| crystal | space group | case | theory | remark | result |
|---|---|---|---|---|---|
| Li₂(BH₄)(NH₂) | R-3 | (02-21) facet, H-terminated, with 2 H beneath | r²SCAN | - | displacement of surface hydrogen atoms away from the middle of the slab 0.04 Å |
| YbSe2 | P4/nmm | (100) surface, ending in YbSe2 over YbSe2 | r²SCAN | - | sphere-integrated magnetic moment of the topmost ytterbium atoms 0.44 μ_B |
| Rb2PbCr2O8 | R-3m | (01-12) surface, ending in O over Rb | r²SCAN | - | offset of the empty surface band minimum below the bulk CBM 0.14 eV; average surface stress (f_xx + f_yy)/2 (positive in tension) 0.7 N/m |
| Mg₂CdSeS₂(110) surface | Cmc2₁ | MgS-terminated, with CdSe beneath, from the bulk band edges | r2SCAN+rVV10 | - | ionization energy 6.7 eV |
| Ti₃N(11-23) surface | R-3c | N-terminated, with 2 Ti beneath and, on the other side, terminated by 2 Ti, with Ti beneath | r²SCAN | - | mean surface excess energy per unit area 2.25 J m-2; mean tensile surface stress τ (in-plane average) 1.1 N/m |
| monoclinic barium orthotitanate | - | point defect Cr_Ti | r2SCAN with HSE06 band edges | Its formation energy is below zero at every Fermi level, so either the crystal takes up this defect in bulk, or a competing phase that would limit it isn't listed | (+/2+) double donor level above the valence band 1.89 eV; (+/2+) double donor level below the conduction band 3.85 eV; (0/+) donor level above the valence band 2.75 eV; (0/+) donor level below the conduction band 2.98 eV; (−/0) acceptor level above the valence band 4.65 eV; (−/0) acceptor level below the conduction band 1.08 eV |
| Sc₃AsTe₃(11-20) surface | P6₃/m | terminated by half a plane of As, with Sc beneath | r2SCAN+rVV10 | - | surface energy γ 0.7 J m-2 |
| ZnSn₀.₁₂₅Ge₀.₈₇₅As₂ | I-42d | disordered solid solution | HSE06 | - | bandgap to the lowest conduction state at the zone-edge wave vector (0.5, 0.5, 0) 1.32 eV |
| In3SCl7 | P3m1 | - | r2SCAN+rVV10 | - | exfoliation energy (E_exf) 11.6 meV/Å²; E_exfol/atom 50 meV atom⁻¹; electrostatic potential step across the monolayer 0.04 eV; layer thickness between outermost atomic planes 2.98 Å; relaxation strain of the exfoliated layer 0.0 % |
| bixbyite In2O3 | Ia-3 | W on In's site next to interstitial H | HSE06 | - | pairing energy (Fermi level at the host's own trapped hole's level, positive = bound) -0.89 eV; pairing energy (E_F = E_v + E_g/2, positive = bound) -0.89 eV; pairing energy (n-type limit, E_F = E_c, positive = bound) -0.36 eV; pairing energy (neutral pair from neutral constituents, positive = bound) -0.36 eV |
| tantalum dioxide(11-1) surface | P2₁/c | O-terminated, with O and Ta beneath, from the bulk band edges | HSE06 | - | conduction band minimum below the vacuum level 3.2 eV |
| MgW₂O₆(100) surface | Pmn2₁ | terminated by 2 O, with 2 W beneath and, on the other side, MgO₂-terminated, with 2 O beneath | r2SCAN+U | - | mean surface excess energy per unit area 1.09 J m-2; occupied surface-state level above the bulk VBM 0.61 eV; mean tensile surface stress τ (in-plane average) -0.5 N/m |